DFT results

low-cristobalite SiO2(101) carrying 4.9 single (non-geminal) silanols per nm², reaction Mo(PhEt)2 → Mo(PhEt)* + PhEt (Mo(PhEt)2 = bis(ethylbenzene)molybdenum), 1.63 nm² of surface per supercell; r2SCAN+rVV10 (remark: not checked against measurements); reaction energy (from the separated reactants to the separated products) 2.36 eV
amorphous HfO2 surface with OH groups at a density of 6.7 nm⁻², following the adsorption step Ru(PhEt)(Et-chd) + O-H* → O-Ru(PhEt)(Et-chd·H)*, H2 adsorbed, 1.19 nm² of surface per supercell; transition-state theory on optB88-vdW//r2SCAN+rVV10 (remark: not checked against measurements; one patch of a glass that a learned potential made; the precursor's own reaction is doubtful); Arrhenius activation energy of molecular desorption (250 °C) 0.10 eV; log10 of the rate constant of molecular desorption in s⁻¹ (150 °C) 12.1; log10 of the rate constant of molecular desorption in s⁻¹ (250 °C) 12.4; log10 of the rate constant of molecular desorption in s⁻¹ (350 °C) 12.5; log10 of the rate constant of molecular desorption in s⁻¹ (450 °C) 12.6
bare (111) face of copper, reaction Ru(EtCp)(dmpd) → C14H19Ru* + H* (by C-H scission; Ru(EtCp)(dmpd) = (2,4-dimethylpentadienyl)(ethylcyclopentadienyl)ruthenium) at a full inhibitor layer of aniline (bound by aniline → C6H6N* + ½ H2; 5.4 per nm²), less one molecule per cell,, supercell area 1.48 nm², p_gas = 10 Pa; transition-state theory on rev-vdW-DF2//r2SCAN+rVV10 (remark: not checked against measurements; a structure isn't fully relaxed; a surface atom is drawn up, over an unknown barrier; from a constrained structure, not a true saddle; the final products' energy is unknown; with estimated vibrations); log10 of the net rate per site in s⁻¹, ignoring competing reactions (150 °C) -31.5; log10 of the net rate per site in s⁻¹, ignoring competing reactions (250 °C) -25.7; log10 of the net rate per site in s⁻¹, ignoring competing reactions (350 °C) -21.7
amorphous Si3N4 with 4.3 NH2 and 4.3 NH per nm², reaction [C2H3O2]* + MoCp2H2 → H* + [C2H3O2]MoH(C5H5)2 (MoCp2H2 = bis(cyclopentadienyl)dihydridomolybdenum) at a full inhibitor layer of acetic acid (bound by AcOH + NH2* → C2H3O2* + NH3; 4.3 per nm²), less one molecule per cell,, 1.16 nm² cell; r2SCAN+rVV10 (remark: not checked against measurements; a higher saddle may lie on the way; an unconfirmed saddle; its edge-sharing tetrahedra may be unusually reactive; one patch of a glass that a learned potential made; the slab has a lower form); transition-state energy (relative to the separated reactants) 2.26 eV; activation barrier (from the adsorbed state) 3.13 eV
TiN(100) (clean surface), reaction RuCpEt(CO)2 → Ru(C5H5)(CO)2* + Et* (RuCpEt(CO)2 = dicarbonyl(cyclopentadienyl)(ethyl)ruthenium) at a full inhibitor layer of acetic acid (bound by AcOH → C2H3O2* + ½ H2; 5.6 per nm²), 1.78 nm² of surface per supercell; rev-vdW-DF2//r2SCAN+rVV10 (remark: not checked against measurements; a product has no bond to the surface, and might desorb; other bonds change too); reaction energy (from the separated reactants to the adsorbed products) 1.59 eV
bare (0001) face of ruthenium, bis(ethylcyclopentadienyl)ruthenium adsorbed on a full inhibitor layer of benzoic acid (bound by PhCOOH → C7H5O2* + ½ H2; 1.9 per nm²), less one molecule per cell,, supercell area 1.57 nm², p_gas = 10 Pa; transition-state theory on optB88-vdW//r2SCAN+rVV10 (remark: not checked against measurements; the inhibitors move aside, over an unknown barrier; with estimated vibrations); log10 of the equilibrium fractional coverage by the intact molecule, ignoring reactions (250 °C) 0.0
Mo(110), with half a layer of O in threefold hollows (2×1), reaction Ru(EtCp)2 → C14H17Ru* + H* (by C-H scission, on the surface's metal atoms; Ru(EtCp)2 = bis(ethylcyclopentadienyl)ruthenium) at a full inhibitor layer of aniline (bound by aniline → C6H6N* + ½ H2; 3.9 per nm²), less one molecule per cell,, 1.82 nm² cell; r2SCAN+rVV10; Bader charge of the reacting C atom at the transition state -0.23 e; Bader charge of the reacting H atom at the transition state -0.20 e
bare (110) face of tungsten, reaction Hf(NMe2)4 → C8H23HfN4* + H* (by C-H scission; Hf(NMe2)4 = tetrakis(dimethylamido)hafnium) at a full inhibitor layer of (3-aminopropyl)triethoxysilane (bound by APTES → SiC7H18NO2* + C2H5O*; 1.3 per nm²), supercell area 1.48 nm², p_gas = 10 Pa; transition-state theory on r2SCAN+rVV10 (remark: not checked against measurements; the reference layer relaxed to a lower form; with estimated vibrations); log10 of the prefactor of the reaction from the adsorbed state in s⁻¹ (250 °C) 8.5; log10 of the rate constant of the reaction from the adsorbed state in s⁻¹ (250 °C) -6.1
amorphous Al2O3 with 7.2 OH per nm², reaction O-H* + MoF6 → O-MoF5* + HF at a full inhibitor layer of butylphosphonic acid (bound by BuPO3H2 + OH* → PC4H10O3* + H2O; 5.4 per nm²), 1.11 nm² cell, gas at 10 Pa; transition-state theory on r2SCAN+rVV10 (remark: not checked against measurements; from a constrained structure, not a true saddle; one patch of a glass that a learned potential made; the reference layer relaxed to a lower form; the slab has a lower form; with estimated vibrations); log10 of the prefactor of the reaction from the adsorbed state in s⁻¹ (400 °C) 10.7; log10 of the rate constant of the reaction from the adsorbed state in s⁻¹ (400 °C) -25.2
a-MoO3 surface (4.1 OH nm⁻²) representing the native oxide of molybdenum, HfCl4 adsorbed on a full inhibitor layer of ethanol (bound by EtOH + OH* → C2H5O* + H2O; 3.4 per nm²), less one molecule per cell,, 1.46 nm² of surface per supercell; optB88-vdW//r2SCAN+rVV10 (remark: not checked against measurements; one patch of a glass that a learned potential made); molecular adsorption energy (negative if bound) -1.61 eV